DFT results

Compound  Space group  Case  Method  Remark  Result
organosilicate glass (SiCOH) with CH2 as a quarter of its bridges (modelled as Si32C16O48H32)  -  reaction Si-C + H2 → Si-H + H-C of one molecule with one Si-C bond, at one 1.86 Å bond picked as typical, with the attacked Si bonded to 2 O and 2 C, and the leaving C to 2 H and 2 Si at angles of 107°, 110° and 115° to the bond, in the product  r²SCAN+rVV10  the glass is a bond-switching model  distance from the attacked Si to the leaving C 3.18 Å; distance from the attacked Si to the molecule's attacking H 1.47 Å; distance from the molecule's attacking H to the transferred H 2.22 Å; distance from the leaving C to the transferred H 1.09 Å
cubic GaP (gallium phosphide)  F-43m  90° Shockley partial dislocation, Burgers vector 1/6⟨112⟩, line along ⟨110⟩, glide plane (111), core structure: glide set, with the single-period reconstruction, dipole array with cores 19 Å apart  r²SCAN  not checked against measurements; the cell has little or no gap, so it may not be converged  shortest Ga-P bond (at the Ga core) 2.31 Å; longest Ga-P bond (at the Ga core) 2.48 Å; Ga-Ga bond length (at the Ga core) 2.50 Å
clean ruthenium (0001) surface  -  MoCl5 adsorbed on a full inhibitor layer of acetylacetone (enol) (bound by Hacac → C5H7O2* + ½ H2; 2.5 per nm²), 10 Pa gas pressure, 1.57 nm² cell  transition-state theory on r²SCAN+rVV10  not checked against measurements; it binds more strongly between the inhibitors; the adsorbed precursor is ionized, so this holds only at about one per cell; with estimated vibrations  log10 of the equilibrium fractional coverage by the intact molecule, ignoring reactions (400 °C) 0.0
OH-terminated amorphous Al2O3 (7.2 OH nm⁻²)  -  surface O atom (bonded to 3 Al; accepting an H bond from O; 3.0 Å below the adsorbate-free surface's top heavy atom) beside intact adsorbed SiF4, adsorbate coverage of 0.90 per nm²  HSE06 ΔSCF on r²SCAN+rVV10 geometries  its lab check passed, but had no case like this; one small patch, and a learned potential made the glass; the surface is metastable, as it has a lower form; a bond of the surface opens  core-level O 1s binding energy (from the vacuum level of the adsorbate-free surface, calibrated to one measured line) 536.02 eV; core-level O 1s binding-energy shift (relative to the substrate's own line) 0.03 eV
a-InGaZnO (In:Ga:Zn = 2:1:1)  -  O atom (bonded to 2 In and 1 Ga at 1.83 to 2.10 Å), sample 7, generated by quenching, no defect introduced  HSE06 on r²SCAN geometries  such values missed their lab check; a learned potential made the glass  quadrupole coupling C_Q of ¹⁷O 4.91 MHz
cubic MgO (magnesium oxide)  Fm-3m  silver dopant on a magnesium site, N_defect = 1e20 cm^-3, charge state -1, free-carrier scattering omitted  HSE06 (partly with r²SCAN force constants) + T-matrix and Boltzmann transport  the same calculation in r2SCAN missed its lab check on dopants that give free carriers  lattice thermal conductivity at 300 K (with only the defect's mass change) 44.7 W/(m K)
amorphous InGaZnO4 with a low mass density of 5.53 g cm⁻³  -  O atom (bonded to 1 In, 1 Ga and 1 Zn; 2.40 Å from the defect) at an O vacancy holding one H (charge -1; as H on metal; the missing O was bonded to 3 In and 1 Ga; nearest metals Ga at 2.0 Å, In at 2.2 Å, In at 2.3 Å, In at 2.7 Å and In at 3.0 Å)  HSE06 on r²SCAN geometries  such values missed their lab check; a learned potential made the glass; metals trap two of the electrons, and in HSE06 such forms are almost never as stable as charge +1  quadrupole coupling C_Q of ¹⁷O 3.96 MHz
a-InGaZnO (In:Ga:Zn = 1:4:1)  -  O atom (bonded to 2 In and 2 Ga; 3.34 Å from the defect) at interstitial H (charge +1; as a hydroxyl; nearest metals Ga at 2.5 Å, Ga at 2.5 Å, Ga at 2.7 Å, Ga at 2.7 Å and Ga at 2.8 Å)  HSE06 on r²SCAN geometries  such values missed their lab check; a learned potential made the glass; the sign means little, as η is near 1  quadrupole coupling C_Q of ¹⁷O 2.11 MHz
gas-phase dissociative electron attachment e⁻ + B(OiPr)3 → B(OiPr)2 + OiPr⁻  -  -  r²SCAN-D4//ωB97X-D3(BJ)  not checked against measurements  thermochemical threshold energy at 0 K 3.82 eV
normal As–As bond in the vicinity of the In0.5Ga0.5As(001)/Al2O3 interface (In0.5Ga0.5As with As termination)  -  1.2 Å inside the In0.5Ga0.5As from interface 1, where its top As-terminated (001) surface meets Al2O3  HSE06  one site in one model; shallow levels aren't counted  stable charge across the gap of In0.5Ga0.5As 0.00 e
the gas-phase dissociation FeO(OH) → Fe(OH) + O  -  -  ωB97M-V//ωB97X-D3(BJ)  not checked against measurements; unsure, as CCSD(T) disagrees; a ground state's spin is unsure  bond dissociation energy at 0 K 4.36 eV
amorphous HfO2 surface with an OH density of 6.7 nm⁻²  -  reaction HfCl4 → HfCl3* + Cl* at a full inhibitor layer of bis(dimethylamino)dimethylsilane (bound by SiMe2(NMe2)2 + H* → SiC4H12N* + C2H7N; 1.7 per nm²), less one molecule per cell,, 10 Pa gas pressure, 1.19 nm² cell  transition-state theory on HSE06-D3(BJ)//r²SCAN+rVV10  not checked against measurements; one patch of a glass that a learned potential made; with estimated vibrations  log10 of the rate constant of the reaction from the adsorbed state in s⁻¹ (250 °C) 7.9